{"compound": "a-Al2O3/a-In3GaZn2O8 interface with a nearby oxygen vacancy", "system": "z = 2.2 Å into amorphous Al2O3, with z = 0 at interface 1", "method": "HISS", "remark": "one site in one model; a metastable level in HSE06; the same calculation in HSE06 missed its lab check", "+1/0 trap level above the valence band edge of amorphous In3GaZn2O8 [eV]": 3.19}
{"compound": "an O vacancy with added 2 H near the interface of amorphous HfO2 on amorphous In3GaZn2O8", "system": "0.1 Å into the amorphous HfO2 from interface 1", "method": "TASK", "remark": "one site in one model; the passivant doesn't stay bonded at the defect; a nearby site is lower; a lower state of another sort isn't counted; the same calculation in HSE06 missed its lab check", "+4/+2 trap level above the valence band edge of amorphous In3GaZn2O8 [eV]": 1.24}